Computed values

Calculations on the (001) orthorhombic Cu2 S2 Se2 Sn1 Zn1 surface (space group Fmm2, No. 42) with DFT (r2SCAN) (remark: may be polar) yield a surface energy per unit area of 0.87 J m-2.
Calculations on the (10-14) surface of MgHgTe2 (space group R3m) with DFT (r2SCAN) yield a surface energy per unit area of 0.31 J m-2.
Calculations on the (100) orthorhombic Ga2 Ge1 Mg1 N4 surface (space group Pmn2$_{1}$, No. 31) with r²SCAN+rVV10 yield a surface energy per unit area of 2.15 J m-2.
With DFT (r2SCAN), we obtain for the (0001) trigonal Cu3 Er1 Se3 surface (space group P$\bar{3}$1m, No. 162) a surface energy per unit area of 0.38 J m-2.